Computed values

Compound  Space group  Theory  Formation enthalpy [eV per atom]
Ti$_6$MnP$_2$  P$\bar{6}$2m  PBEsol  -0.80
Ru$_2$RhCoAl$_4$  R3m  PBEsol  -0.76